DFT results

compound  case  functional  remark  result
gaseous Mo(SiH3)F4  name: tetrafluoro(silyl)molybdenum  ωB97M-V//ωB97X-D3(BJ)  not checked against measurements  adiabatic EA 3.31 eV
gaseous Hf(EtCp)(NMe2)2  name: bis(dimethylamido)(ethylcyclopentadienyl)hafnium  ωB97M-V//ωB97X-D3(BJ)  not checked against measurements; more diffuse functions might bind the anion more  adiabatic EA 0.02 eV; first VDE of the corresponding monoanion 0.11 eV
gaseous IrCp(py)  name: (cyclopentadienyl)(pyridine)iridium  ωB97M-V//ωB97X-D3(BJ)  not checked against measurements; the ion is at best metastable; a dipole-bound anion wouldn't show in this basis  AEA (anion rearranges) -0.08 eV
gaseous VO2Cl  name: chlorodioxovanadium  CCSD(T)//ωB97X-D3(BJ)  not checked against measurements  adiabatic EA 2.85 eV